Calculated properties

Within r²SCAN, CaTa2O3(PO4)2 (C2/c) is found to have an electron effective mass along a direction 2° from [001] of 0.67 m_e, an electron effective mass along the b axis of 22 m_e and an effective mass of electrons at an angle of 2° to the normal of the (100) plane of 28 m_e.

Within r2SCAN shifted to the HSE06 gap, Ac2Pu2O7 (Fd-3m) is found to have a refractive index extrapolated to infinite wavelength of 2.03, a high-frequency dielectric constant of 4.14, a RI at 589 nm of 2.09, an Abbe no. of 24, a photon energy hν at the 1 per micron onset of direct absorption of 3.26 eV and a theoretical absorption onset relative to the band gap of 0.16 eV.

Ag2In2SeS3 (C2) was studied in r2SCAN+rVV10, where its average QTAIM charge of Ag equals 0.40 e, its average QTAIM charge of In equals 1.29 e, its average QTAIM charge of Se equals -0.74 e and its average QTAIM charge of S equals -0.88 e.

Within r²SCAN, Mg2RhIr (Cm) is found to have an Im ε_inter at ħω = 0.5 eV of 25, an Im ε_inter at ħω = 0.75 eV of 24, an Im ε_inter at ħω = 1 eV of 23, an Im ε_inter at ħω = 1.25 eV of 23, an Im ε_inter at ħω = 1.5 eV of 28 and an Im ε_inter at ħω = 2 eV of 27.

Within r²SCAN, CuTiTeO6 (C2/c) is found to have an E(VB) − E(VB−1) in the spin channel of the valence-band maximum of 0.00 eV.

Within r²SCAN, Sc3AuC2 (P63/mmc) is found to have a formation energy per atom of -0.68 eV/atom.

SrLa2O4 (Pnma) was studied in r²SCAN, where its average QTAIM charge of Sr equals 1.58 e, its average QTAIM charge of La equals 2.06 e and its average QTAIM charge of O equals -1.42 e.

Within r²SCAN, Y2NiZn2 (C2/m) is found to have a formation energy per atom of -0.39 eV/atom.

Within r²SCAN, GdY15O24 (C2) is found to have a hole effective density of states (Nv) at 300 K of 2.6e+20 per cm³, an E(VB) − E(VB−1) in the spin channel of the valence-band maximum of 0.00 eV and a ΔE to VB top of opposite spin of 0.10 eV.

TiPd5Ge (P4/mmm) was studied in r²SCAN, where its L* (CIELAB colour) equals 84, its a* equals -3, its yellowness (b*) equals 2 and its CIELAB chroma C* equals 4.

ZrV2Pd8 (C2/m) was studied in r²SCAN, where its minimum vanadium–palladium bond distance d_min equals 2.66 Å and its minimum zirconium–palladium bond distance d_min equals 2.77 Å.

Within r²SCAN, the 119Sn Mössbauer spectrum of K2MnSn3O8 (R3m) is found to have a Sn Mössbauer shift δ (w.r.t. CaSnO3 or SnO2) of 0.29 mm/s, a ΔEQ(Sn) of -0.98 mm/s, an electric field gradient Vzz at Sn of 11.8 ×10²¹ V/m² and an EFG asymmetry parameter η at the Sn site of 0.07.